Calculated properties

Within r2SCAN+rVV10//rev-vdW-DF2, the reaction NH3* → NH2* + H* on Ru(0001) precovered with 1.9 Me-amd per nm² (1.59 nm² cell, Me-amd: N,N'-dimethylacetamidinate) (remark: the same calculation in rev-vdW-DF2 missed its lab check on clean surfaces' barriers) is found to have a forward barrier E_a,fwd, referenced to the adsorbed reactant of 1.30 eV and a transition-state energy relative to the separately adsorbed products of 1.39 eV.
Within PBEsol on HSE06 geometries, Ni incorporated on the Ti sublattice in tetragonal SrTiO3 (charge -1, spin 1/2, about C1 symmetry, nucleus: Ni with 6 O at 1.90 to 2.06 Å, part of the defect and with the most spin) (remark: transition-metal guests' couplings missed their lab check; some of the distortion may be the host's own; the orbital term is left out, and may be large) is found to have a b(⁶¹Ni) (A∥ = a_iso + 2b) of -66.2 MHz.
An In atom (bonded to 6 O; 3.61 Å from the defect) at an O vacancy holding two H (charge +2; as one H on metal and a hydroxyl; the missing O was bonded to 2 In and 1 Zn; nearest metals Zn at 1.9 Å, In at 2.3 Å, In at 2.5 Å, Zn at 2.7 Å and In at 3.4 Å) in amorphous InZnO_x (In/Zn = 5/1) was studied in LAK on r2SCAN geometries (remark: such values missed their lab check, which had only other elements; a learned potential made the glass), where its C_Q(¹¹⁵In) equals -187 MHz.
Within rev-vdW-DF2, the band of the symmetric Hf-O stretch of O bonded to two Hf (one mode per cell) at the reacting site after the step HfCl3* → HfCl2* + Cl* (earlier: HfCl4 dissociates at its bond to Cl) on clean monoclinic HfO2(-111) surface (1.3 nm² surface cell) (remark: such values missed their lab check in r2SCAN+rVV10; the product may have lower forms) is found to have a harmonic wavenumber of 481 cm-1.
Within PBEsol on r2SCAN geometries, an Sn atom occupying an W site in amorphous Ni55W45 (average over sites) (remark: not checked against measurements; a learned potential made the glass; only 1 site gave a value; sites were chosen for an easy hop of the host's atom) is found to have a binding energy to a neighboring W vacancy (positive = attractive) of 0.60 eV and a ΔE‡ for the hop into a neighboring W vacancy of 0.19 eV.
Within LAK on r2SCAN geometries, 3C-SiC (F-43m) containing 3.0×10²¹ cm⁻³ of substitutional O_Si (6.25% of the Si sublattice) (neutral dopant superlattice, r2SCAN cell parameters of the undoped host, mm2 (C_2v) symmetry at the dopant, SOC excluded) (remark: not checked against measurements) is found to have a doping-induced shift ΔE of the lowest sublevel of the split CB edge for minority-spin electrons of 0.339 eV, a spectral weight of the lowest minority-spin CBM-derived level of 29 %, a dopant-induced shift ΔE of the second-lowest sublevel of the minority-spin conduction-band edge of 0.394 eV and a spectral weight of the 2nd-lowest sublevel of the split CB edge for minority spin of 53 %.
Within rev-vdW-DF2, the cleavage of SiH2I2* into SiH2I* and I* on the (111) face of Ni/Si-terminated NiSi predosed with 1.9 Me-amd per square nanometre (1.54 nm² cell, Me-amd: N,N'-dimethylacetamidinate) (remark: this method missed its lab check on clean surfaces' barriers; the saddle has no imaginary mode on a rigid slab; the layer rearranges into a higher form than its reference, and a lower one may exist; the search may have missed a lower arrangement of the layer; the barrier may be too low, as DFT didn't follow the whole path) is found to have a transition-state level on the energy profile, with the gas-phase reactant as zero of -0.86 eV.
splitting of chemisorbed Al(C2H5)F into adsorbed Al(C2H5) and a fluorine adatom on Al-terminated Ni2Al3(10-11) was studied in RPBE//rev-vdW-DF2 (remark: this method puts whole depositions too far uphill), where its ΔE_rxn (species adsorbed separately) equals -0.35 eV.
W incorporated on the Hf sublattice adjacent to H in an interstitial position in ordered Hf0.5Zr0.5O2 [Pc] (polar orthorhombic phase, Hf and Zr in alternate (001) planes, charge 0, spin 1/2, about C1 symmetry, nucleus: Hf with 7 O at 2.04 to 2.28 Å, 3.82 Å from the atom with the most spin) was studied in HSE06, where its atomic spin population (Voronoi partitioning) equals 0.003 electrons and its d-orbital spin population in the atom's PAW sphere equals 0.003 electrons.
An In atom (bonded to 5 O at 2.08 to 2.37 Å) in amorphous phase of In-Ga-Zn-O with 3:2:1 cation stoichiometry (defect-free quenched configuration #7) was studied in HSE06 on r2SCAN geometries (remark: such values missed their lab check, which had only other elements; a learned potential made the glass), where its C_Q(¹¹⁵In) equals 288 MHz.
Within ωB97M-V//ωB97X-D3(BJ), the gas-phase dissociative ionization e⁻ + NiCl2(tmeda) → NiCl(tmeda) + Cl⁺ + 2 e⁻ (tmeda: tetramethylethylenediamine) (remark: not checked against measurements; the double hybrid and the other functionals disagree) is found to have a thermochemical threshold at 0 K of 16.68 eV.
The reaction Si-O + HBr → Si-Br + H-O of one molecule with one Si-O bond in regular-density glassy SiO2 (structure created by bond switching) (attack on Si bonded to 4 O, cleaving one typical 1.61 Å bond to O that bridges 2 Si at 146°) was studied in r2SCAN on r2SCAN+rVV10 geometries (remark: not checked against measurements; the glass is a bond-switching model), where its ΔE(free molecule + empty glass → pre-reaction complex) equals 1.45 eV.
1L Al2Se2Te (α-In2Se3 prototype, bottom→top Se-Al-Se-Al-Te) (polarization-flipped form with the fourfold metal on top, at the lattice of the polar form with the fourfold metal at the bottom) was studied in r²SCAN (remark: not checked against measurements), where its E − E_polar equals 80.30 meV per 5-atom cell and its electrostatic potential offset of the upper vacuum from the lower vacuum equals 1.923 V.
Li on Ga's site next to Mn on Ga's site in wurtzite GaN [P63mc] (charge -2, spin 2, about Cs symmetry, nucleus: N with 1 Mn at 1.85 Å, 2 Ga at 1.89 Å and 1 Li at 2.16 Å, 1.85 Å from the atom with the most spin) was studied in PBEsol on HSE06 geometries, where its ¹⁴N isotropic hyperfine coupling constant equals 1.68 MHz, its axial part b of the ¹⁴N hyperfine interaction (A∥ = a_iso + 2b) equals -1.91 MHz, its ¹⁴N NQCC equals -1.18 MHz and its atomic spin population (Voronoi partitioning) equals 0.000 electrons.
Nb incorporated on the Al sublattice in alpha-Al2O3 [R-3c] (charge 0, spin 1, about C3 symmetry, nucleus: Al with 6 O at 1.82 to 1.99 Å, 3.24 Å from the atom with the most spin, mean of 3 alike) was studied in HSE06 (remark: the isotropic part lacks core polarization), where its a_iso(²⁷Al) equals 7.90 MHz and its ²⁷Al anisotropic hyperfine constant b (A∥ = a + 2b) equals 0.67 MHz.
Within HSE06 at r2SCAN's lattice, C incorporated on the As sublattice adjacent to H in an interstitial position in cubic AlAs (charge -2, C2v symmetry, local vibrational mode: the highest of 14, an asymmetric Al-H-Al stretch) is found to have a harmonic frequency calculated in the 64-atom host supercell with one k-point of 1239 cm-1.